First-principles data

## KHf2ZrC2O2 (space group R-3m)
DFT-r2SCAN results
shear modulus G: 110 GPa
Young's modulus: 268 GPa

## monoclinic TaAlO3(112) slab (space group Cm, no. 8)
DFT-r2SCAN results
remark: may be polar
E_surf: 1.8 J/m2